compound & symmetry & case & theory & mean outward relaxation of the nearest neighbours around the defect [angstrom] & maximum host-atom displacement [angstrom] \\
\hline
SnSiC2 & P3m1 & neutral Sn vacancy (site 3 of 3), 36-atom cell & PBE & 0.019 & 0.186 \\
Zr4Ru2N & Fd-3m & neutral Zr vacancy (6-fold site), 28-atom cell & r2SCAN & -0.145 & 0.145 \\
SnSi9C2 & Cm & neutral vacancy on the carbon sublattice (next to 4 Si), 36-atom cell & PBEsol & -0.192 & 1.397 \\
Ga2SeS & P-6m2 & neutral sulfur-on-gallium antisite (next to 1 Ga and 3 Se), 32-atom cell & r²SCAN+D3(BJ) & 0.197 & 0.775 \\